CuNi7Si16 (space group Fm-3m, No. 225), (111) surface plane, non-spin-polarized | r²SCAN | surface energy 1.07 J/m²